elementary step MoI2* → MoI* + I* on O-covered Mo(110) with 6.2 preadsorbed O atoms per nm², supercell area of 1.12 nm² by r2SCAN+rVV10//rev-vdW-DF2 (remark: the same calculation in rev-vdW-DF2 missed its lab check on clean surfaces' barriers; the layer rearranges into a higher form than its reference, and a lower one may exist) → barrier height from the adsorbed reactant to the transition state 0.51 eV, reverse activation barrier from the separately adsorbed products 0.13 eV, TS energy shift, covered minus clean surface, gas-referenced 1.33 eV
NCCN(a) → CCN(a) + N(a) on the Rh(211) facet by r2SCAN+rVV10//rev-vdW-DF2 (remark: the same calculation in rev-vdW-DF2 missed its lab check; the slab's lower magnetic state isn't used) → barrier height from the adsorbed reactant to the transition state 1.11 eV
decomposition of adsorbed CH3C(C)C to adsorbed CH3CC and adsorbed atomic carbon on the Ru(0001) surface by RPBE//rev-vdW-DF2 → barrier height from the adsorbed reactant to the transition state 0.84 eV
H–Si bond scission of SiH* to H* + Si* over Ir(211) by rev-vdW-DF2 (remark: this method missed its lab check) → barrier height from the adsorbed reactant to the transition state 0.26 eV
the reaction Ni(Cp)* → Ni* + (Cp)* on Al/Ni-terminated NiAl(110) precovered with 2.1 I per nm², 0.94 nm² cell by rev-vdW-DF2 (remark: this method missed its lab check on clean surfaces' barriers; only an estimate, as no saddle converged) → barrier height from the adsorbed reactant to the transition state 1.64 eV, reverse activation barrier from the separately adsorbed products 0.62 eV, TS energy shift, covered minus clean surface, gas-referenced -0.21 eV
decomposition of adsorbed SiBrCl to adsorbed SiBr and adsorbed Cl on the silicon-terminated (10-11) face of hexagonal MoSi2 by r2SCAN+rVV10//rev-vdW-DF2 (remark: the same calculation in rev-vdW-DF2 missed its lab check) → barrier height from the adsorbed reactant to the transition state 0.30 eV
scission of surface-bound CH3C(CH)N into surface-bound CH3CN and CH on W(110) by RPBE//rev-vdW-DF2 → barrier height from the adsorbed reactant to the transition state 0.71 eV
scission of surface-bound SiI(CH3)3 into surface-bound SiI(CH3)2 and CH3 on Cu(111) by RPBE//rev-vdW-DF2 (remark: only an estimate, as no saddle converged; the reactant is unbound in this method, so this means little) → barrier height from the adsorbed reactant to the transition state 1.52 eV
Mo(NH)F2* dissociation to MoNF2* and H* on the Mo/N termination of β-Mo2N(001) by r2SCAN+rVV10//rev-vdW-DF2 (remark: the same calculation in rev-vdW-DF2 missed its lab check; the barrier may be too low, as DFT didn't follow the whole path) → barrier height from the adsorbed reactant to the transition state 1.09 eV
SiClF* dissociation into SiF* and Cl* on the Si-terminated C49-TiSi2(021) surface (a < c < b) by RPBE//rev-vdW-DF2 → barrier height from the adsorbed reactant to the transition state 0.83 eV
the reaction Ni(CH3NC(CH2)NCH3)(Me-amd)* → Ni(Me-amd)* + CH3NC(CH2)NCH3* on Si-terminated NiSi2(111), Me-amd: N,N'-dimethylacetamidinate by RPBE//rev-vdW-DF2 → barrier height from the adsorbed reactant to the transition state 0.17 eV
the reaction CH3C* → CH2C* + H* on Si-terminated Mo5Si3(110) by rev-vdW-DF2 (remark: this method missed its lab check) → barrier height from the adsorbed reactant to the transition state 0.57 eV
reaction Al(CH3)Br2* → AlBr2* + CH3* on Al-terminated γ-TiAl(110) by optB88-vdW//rev-vdW-DF2 (remark: the same calculation in rev-vdW-DF2 missed its lab check) → barrier height from the adsorbed reactant to the transition state 0.34 eV, E_TS − E(gas-phase reactant) -1.46 eV